* half-Heusler TiCoAs (F-43m): HSE06 calculated band gap 1.8 eV
* MgCd3S4 (P-43m): MS2 calculated band gap 2.0 eV